DFT results

With DD-PBE0 on HSE06 geometries, we obtain for the C(B)-C(B) complex in c-boron nitride (charge -1, spin 1/2, about C1 symmetry, nucleus: B with 4 N at 1.55 to 1.59 Å, 2.61 Å from the atom with the most spin) (remark: this charge is never the stable one) an isotropic component of the boron-11 hyperfine interaction of 26.2 MHz, an A_dip(¹¹B) (A∥ = A_iso + 2A_dip) of 2.69 MHz, a nuclear quadrupole coupling constant of ¹¹B of 0.59 MHz and a net spin within the atom's Voronoi cell of 0.022 electrons.

Calculations on the B(C)-Al(C) complex in carbon (No. 227) (charge -1, spin 1/2, about C3v symmetry, nucleus: B with 3 C at 1.54 Å and 1 Al at 1.86 Å, part of the defect and with the most spin) with PBEsol on HSE06 geometries yield an isotropic component of the boron-11 hyperfine interaction of 21.7 MHz, an A_dip(¹¹B) (A∥ = A_iso + 2A_dip) of 38.7 MHz, a nuclear quadrupole coupling constant of ¹¹B of 1.08 MHz and a net spin within the atom's Voronoi cell of 0.421 electrons.

Calculations on the Ga(Al)-B(Al) complex in wurtzite aluminium nitride (charge +1, spin 1/2, about C1 symmetry, nucleus: B with 3 N at 1.52 to 1.53 Å, part of the defect, 2.7 Å from the atom with the most spin) with hybrid DFT (HSE06) (remark: in a test radical the isotropic part was over 25% off the all-electron value) yield an isotropic component of the boron-11 hyperfine interaction of -0.81 MHz and an A_dip(¹¹B) (A∥ = A_iso + 2A_dip) of 0.78 MHz.

Calculations on B on Mg's site next to a vacancy of O in MgO (Fm-3m) (charge +2, spin 1/2, about Cs symmetry, nucleus: B with 3 O at 1.40 Å and 3 Mg at 2.44 to 2.45 Å, part of the defect, 4.87 Å from the atom with the most spin) with r2SCAN on HSE06 geometries (remark: in a test radical the isotropic part was over 25% off the all-electron value) yield an isotropic component of the boron-11 hyperfine interaction of -1.09 MHz and an A_dip(¹¹B) (A∥ = A_iso + 2A_dip) of 0.67 MHz.